dangling bond of As3≡Ga• type near the GaAs(110)/HfO2 interface, 1.0 Å into the GaAs from interface 1, the upper (110) face of GaAs against HfO2, total charge +1, reaction: Ga-H + H on an anion → bare Ga + H2 by r²SCAN (remark: one path at one site in one model; the reactants have a lower arrangement; not checked against measurements) => energy of the initial state relative to the neutral dangling bond alone, H2 in the gas and a hole at the valence edge of GaAs -0.79 eV